Simulation summary

Crystal, Space group, Case, Theory, Remark, Result
In3Te2S2, C2/m, -, HSE06, -, calculated band gap 0.00 eV
Ag₂CdSiSe₄, "I4̄2m, #121", -, HSEsol, -, volume 24.9 Å³ per atom
NaAcPb₂Se₃S, "Immm, #71", -, PBEsol, -, bulk modulus 50 GPa
LiC₂N₂Br, "C2/m, #12", -, r²SCAN, -, formation energy 0.06 eV per atom
VNi, "P2₁/m, #11", uniaxial [010] strain of +1.6%, r²SCAN, -, "density of states within about 0.2 eV of the Fermi level 1.180 states/eV per atom; mean Fermi velocity 2.553 10⁵ m/s; energy relative to the unstrained cell 2.951 meV/atom; uniaxial stress, positive in tension 4.942 GPa"
WMoSn, "I4/mmm, #139", (001) plane strained biaxially by +0.5%, r²SCAN, -, lowest optical phonon at the zone centre (negative if imaginary) 65.34 cm⁻¹
Li4TiSnN4, C2/m, -, PBEsol, -, bulk modulus 127 GPa
YGa₃, "Pm3̄m, #221", -, PBEsol, -, "density of states within about 0.2 eV of the Fermi level 0.403 states/eV per atom; mean Fermi velocity 7.623 10⁵ m/s; Drude plasma energy (mean over directions) 7.102 eV; resistivity times mean free path, ρλ (mean over directions) 9.170 10⁻¹⁶ Ω m²"
LiLuPdSn, F-43m, -, PBEsol, -, hole mass (harmonic mean over directions) 0.233 m_e; shear modulus (Hill average) 54.36 GPa; Young's modulus (Hill average) 137.4 GPa; elastic constant C11 139.7 GPa; elastic constant C12 75.96 GPa
Hf₃ZrO, "Pm3̄m, #221", -, r²SCAN, without LO-TO splitting, highest zone-center phonon frequency 432 cm⁻¹
ordered TaSnS₃.₅Se₀.₅, "P3m1, #156", uniaxial [112̄0] strain of -1.5%, HSE06+D3(BJ), -, volume 20.0 Å³ per atom
VGeSi, "I4mm, #107", -, PBEsol, -, elastic Debye temperature 622.9 K